First-principles data

According to HSE, MgCd2As2 [I41/acd] has a calculated smallest direct band-gap energy E$_g$,dir of 0.71 eV.
At the r2SCAN+rVV10 level, Sr$_2$HgAs$_2$(001) [#36] (remark: may be polar) shows a specific surface energy of 0.8 J/m².
At the r2SCAN+rVV10 level, NaCa$_2$N [#164] shows a crystallographic density D$_x$ of 1.83 g/cm3, a formation energy with respect to competing phases of 12 meV per atom, a cohesive energy of the solid of 3.28 eV per atom and a Fermi-level density of states of 0.32 per eV per atom.
According to r²SCAN, Ag$_6$Zn$_3$Si$_5$Te$_{12}$ [#146] has a G-modulus of 19 GPa and a tensile modulus of 50 GPa.